First-principles data

We ran DFT-r2SCAN on an O atom (bonded to 2 In and 2 Zn; 3.34 Å from the defect) at an O vacancy holding two H (charge 0; as two H on metals; the missing O was bonded to 2 Ga and 1 Zn; nearest metals Zn at 1.8 Å, Ga at 2.0 Å, Ga at 2.2 Å, In at 3.6 Å and Zn at 3.7 Å) in melt-quenched amorphous InGaZnO₄ (quench rate 270 K/ps) (remark: not checked against measurements; a learned potential made the glass; includes a lasting rearrangement of the glass; with the core hole its sign may differ) and found that its initial-state O 1s binding-energy shift (relative to its element's mean in the defect-free film) is -0.21 eV and its initial-state O 1s binding-energy shift (relative to the same atom without the defect) is -0.02 eV.